Computed values

InPt₂Ti₂ in P4/mbm
functional: LAK
remark: doubtful: it includes the strain energy of another functional's geometry
heat of formation: -0.8 eV per atom

GaIrCa₂O₆ in C2/m
functional: r²SCAN
heat of formation: -2.2 eV per atom

ZrCaPI in R3m
functional: RPA@r2SCAN
heat of formation: -1.2 eV per atom

Y2Cu4Sb5 in I4/mmm
functional: PET-OMAD-S (machine-learned potential)
heat of formation: -0.4 eV per atom

CoAgCu2 in Pmm2
functional: HSE
remark: doubtful: it includes the strain energy of another functional's geometry
heat of formation: 0.1 eV per atom

Cu₅Ge in C2/m
functional: GGA-PBEsol
heat of formation: 0.0 eV per atom

Au₄Pd in Immm
functional: r2SCAN+SOC
remark: doubtful: it includes the strain energy of another functional's geometry
heat of formation: -0.1 eV per atom

Fe₂Ca₂N₃ in C2/m
functional: SCAN+rVV10
remark: doubtful: it includes the strain energy of another functional's geometry
heat of formation: -0.6 eV per atom

Cr₈Re in I4/mmm
functional: LDA
remark: doubtful: it includes the strain energy of another functional's geometry
heat of formation: 0.0 eV per atom

ordered GaAs₀.₃₇₅Sb₀.₆₂₅ in R3m
functional: OFR2
remark: doubtful: it includes the strain energy of another functional's geometry
heat of formation: -0.2 eV per atom

CaLaGaSi in Amm2
functional: LDA
remark: doubtful: it includes the strain energy of another functional's geometry
heat of formation: -0.6 eV per atom

Ni₆Gd₃Ge₂ in Im3̄m
functional: PBE+U
heat of formation: -0.5 eV per atom

PtLa₂ in Pnma
functional: mBEEF
heat of formation: -0.9 eV per atom

Pb3GeS2Se2 in Cmmm
functional: rSCAN
remark: doubtful: it includes the strain energy of another functional's geometry
heat of formation: -0.5 eV per atom

Pt₆Sr₂Si in C2/m
functional: GGA-PBEsol
heat of formation: -0.7 eV per atom

YGe₂ in I4/mmm
functional: PET-OMAD-S (machine-learned potential)
heat of formation: -0.5 eV per atom

Cr₂VRu₂N₅ in R3m
functional: MACE-MPA-0 (machine-learned potential)
heat of formation: -0.1 eV per atom

AlIn₅P₄As₂ in P3m1
functional: rVV10
heat of formation: -0.3 eV per atom

Cu₄Pt₅Co in P4/mmm
functional: r²SCAN
heat of formation: -0.2 eV per atom

Pd4NiAgIn6 in I4/mmm
functional: r²SCAN
heat of formation: -0.4 eV per atom

SrInAlS4 in P4/nbm
functional: HSE
heat of formation: -1.4 eV per atom

TiBaO₃ in I4/m
functional: r²SCAN
heat of formation: -3.3 eV per atom
measured: TiBaO3 (P4mm): formation enthalpy = -1659.8 kJ/mol (298 K)

Au₅Ir in C2/m
functional: r²SCAN
heat of formation: 0.2 eV per atom

In₃AuPt in P2/m
functional: BLYP
remark: doubtful: it includes the strain energy of another functional's geometry
heat of formation: -0.2 eV per atom